With PBE, we obtain for orthorhombic MgZnSi2O6 (Pmc21) (cell parameters taken from MgZnGe2O6) a mean distance to the nearest neighbour of 1.909 Å and a mean distance from the Si site to its 6 nearest neighbours of 1.895 Å.
With PBEsol, we obtain for CdZnSn2O6 (R3) (remark: doubtful) a mean electronic relative permittivity of 4.930 and a long-wavelength refractive index (mean over directions) of 2.220.
With GW (G₀W₀@PBE), we obtain for zinc blende indium monophosphide (biaxially strained by +1% in the (001) plane) a theoretical band gap of 0.8 eV. When unstrained InP (sphalerite, F-43m) is measured, the band gap is 1.35 eV (at Γ).
With r²SCAN, we obtain for monoclinic Zr3Nb2O10 (C2/m) (remark: doubtful) a density of states within about 0.4 eV of the Fermi level of 0.491 states/eV per atom.